1. amorphous SiO₂ film surface with an areal OH density of 4.1/nm², reaction O-H* + HfCl4 → O-HfCl3* + HCl at a full inhibitor layer of acetic acid (bound by AcOH + OH* → C2H3O2* + H2O; 3.4 per nm²), less one molecule per cell,, 1.45 nm² cell, gas at 10 Pa: transition-state theory on optB88-vdW//r²SCAN+rVV10 (remark: not checked against measurements; one patch of a glass that a learned potential made; the slab has a lower form; with estimated vibrations) activation energy of the reaction from the adsorbed state, from the local Arrhenius slope at 250 °C 0.75 eV, log10(k/s⁻¹) from the adsorbed state at 250 °C 5.9, log10(k_rev/s⁻¹) at 250 °C 10.2, decadic logarithm of the reaction probability per incident molecule at 250 °C -0.2
2. amorphous Al₂O₃ film surface with an areal OH density of 7.2/nm², reaction OH* + EtOH → OEt* + H2O (EtOH = ethanol), 1.11 nm² cell, gas at 10 Pa: transition-state theory on optB88-vdW//r²SCAN+rVV10 (remark: r2SCAN+rVV10 missed its lab check on sticking probabilities; one patch of a glass that a learned potential made; the slab has a lower form) activation energy of the reaction from the adsorbed state, from the local Arrhenius slope at 250 °C 0.81 eV, log10(k/s⁻¹) from the adsorbed state at 250 °C 4.9, log10(k_rev/s⁻¹) at 250 °C 10.3, decadic logarithm of the reaction probability per incident molecule at 250 °C -2.2
3. amorphous Si₃N₄ with 4.3×10¹⁴ cm⁻² NH₂ and 4.3×10¹⁴ cm⁻² NH, reaction N-H* + Ru(EtCp)2 → N-Ru(EtCp)* + EtCpH (Ru(EtCp)2 = bis(ethylcyclopentadienyl)ruthenium) at a full inhibitor layer of benzotriazole (bound by benzotriazole + NH2* → C6H4N3* + NH3; 3.4 per nm²), 1.16 nm² cell, gas at 10 Pa: transition-state theory on rev-vdW-DF2//r²SCAN+rVV10 (remark: not checked against measurements; a structure isn't fully relaxed; from a constrained structure, not a true saddle; its edge-sharing tetrahedra may be unusually reactive; one patch of a glass that a learned potential made; the slab has a lower form; with estimated vibrations) activation energy of the reaction from the adsorbed state, from the local Arrhenius slope at 250 °C 6.38 eV, log10(k/s⁻¹) from the adsorbed state at 250 °C -48.5, decadic logarithm of the reaction probability per incident molecule at 250 °C -61.8
4. bare Ru(0001), reaction C5H14NSi* + H2 → SiMe3(NMe2) + H* at a full inhibitor layer of (dimethylamino)trimethylsilane (bound by SiMe3(NMe2) → SiC5H14N* + ½ H2; 1.9 per nm²), 1.57 nm² cell, gas at 10 Pa: transition-state theory on r²SCAN+rVV10 (remark: this method missed its lab check on layers' densities and losses; a barrierless path may exist; includes a rearrangement of the surface; the adsorbed molecule has a nearly broken bond) activation energy of the reaction from the adsorbed state, from the local Arrhenius slope at 250 °C 0.15 eV, log10 of the pre-exponential factor for the reaction from the adsorbed state in s⁻¹ at 250 °C 13.0, log10(k/s⁻¹) from the adsorbed state at 250 °C 11.6
5. monoclinic HfO₂(-111) chlorinated to 2.3 Cl/nm² at terminal sites and 6.9 Cl/nm² at bridging sites, reaction Cl* + BuSH → SBu* + HCl (BuSH = butanethiol), 1.31 nm² cell, gas at 10 Pa: transition-state theory on optB88-vdW//r²SCAN+rVV10 (remark: r2SCAN+rVV10 missed its lab check on sticking probabilities; includes the strain of a crowded layer) activation energy of the reaction from the adsorbed state, from the local Arrhenius slope at 250 °C 1.69 eV, log10(k/s⁻¹) from the adsorbed state at 250 °C -5.2, log10(k_rev/s⁻¹) at 250 °C 0.7, decadic logarithm of the reaction probability per incident molecule at 250 °C -17.0
6. TiN (100), bare, reaction [C2H5S]* + Ru(tmm)(CO)3 → [C2H5S]Ru(tmm)(CO)2* + CO (Ru(tmm)(CO)3 = tricarbonyl(trimethylenemethane)ruthenium) at a full inhibitor layer of ethanethiol (bound by EtSH → C2H5S* + ½ H2; 5.0 per nm²), less one molecule per cell,, 1.78 nm² cell, gas at 10 Pa: transition-state theory on optB88-vdW//r²SCAN+rVV10 (remark: not checked against measurements; an unconfirmed saddle; with estimated vibrations) activation energy of the reaction from the adsorbed state, from the local Arrhenius slope at 250 °C 1.70 eV, log10(k/s⁻¹) from the adsorbed state at 250 °C -3.3, log10(k_rev/s⁻¹) at 250 °C 10.9, decadic logarithm of the reaction probability per incident molecule at 250 °C -11.4
7. 2×1-reconstructed Si(100) with both atoms of each dimer terminated by one H apiece, reaction Mo(PhEt)2 → Mo(PhEt)* + PhEt (with further changes of bonds; Mo(PhEt)2 = bis(ethylbenzene)molybdenum), 1.18 nm² cell, gas at 10 Pa: transition-state theory on HSE06-D3(BJ)//r²SCAN+rVV10 (remark: r2SCAN+rVV10 missed its lab check on sticking probabilities; a lower path may exist; an electron probably moves on adsorption; crowded by its periodic images; from a constrained structure, not a true saddle; with estimated vibrations) activation energy of the reaction from the adsorbed state, from the local Arrhenius slope at 250 °C 2.20 eV, log10(k/s⁻¹) from the adsorbed state at 250 °C -8.9
8. bare W(110) surface, reaction MoCl5 → MoCl4* + Cl* at a full inhibitor layer of trimethylamine (bound by NMe3 → C3H8N* + ½ H2; 3.4 per nm²), 1.48 nm² cell, gas at 10 Pa: transition-state theory on rev-vdW-DF2//r²SCAN+rVV10 (remark: not checked against measurements; with estimated vibrations) activation energy of the reaction from the adsorbed state, from the local Arrhenius slope at 400 °C 0.33 eV, log10(k/s⁻¹) from the adsorbed state at 400 °C 10.7, log10(k_rev/s⁻¹) at 400 °C 12.9, log10 of the site-normalised forward rate (s⁻¹) at 400 °C, reverse step neglected 4.1
9. bare Cu(111) surface, reaction Hf(NMe2)4 → C8H23HfN4* + H* (by C-H scission; Hf(NMe2)4 = tetrakis(dimethylamido)hafnium) at a full inhibitor layer of 1,2,4-triazole (bound by triazole → C2H2N3* + ½ H2; 5.4 per nm²), 1.48 nm² cell, gas at 10 Pa: transition-state theory on optB88-vdW//r²SCAN+rVV10 (remark: not checked against measurements; the inhibitors move aside, over an unknown barrier; with estimated vibrations) activation energy of the reaction from the adsorbed state, from the local Arrhenius slope at 250 °C 1.39 eV, log10(k/s⁻¹) from the adsorbed state at 250 °C -0.3, log10(k_rev/s⁻¹) at 250 °C 0.1, decadic logarithm of the reaction probability per incident molecule at 250 °C -2.5
10. bare Mo(110), reaction Hf(OiPr)4 → C12H27HfO4* + H* (by C-H scission; Hf(OiPr)4 = tetraisopropoxohafnium), 1.54 nm² cell, gas at 10 Pa: transition-state theory on r²SCAN+rVV10 (remark: this method missed its lab check on sticking probabilities; with estimated vibrations) activation energy of the reaction from the adsorbed state, from the local Arrhenius slope at 250 °C 0.47 eV, log10 of the pre-exponential factor for the reaction from the adsorbed state in s⁻¹ at 250 °C 12.6, log10(k/s⁻¹) from the adsorbed state at 250 °C 8.1, log10(k_rev/s⁻¹) at 250 °C 0.3, decadic logarithm of the reaction probability per incident molecule at 250 °C 0.0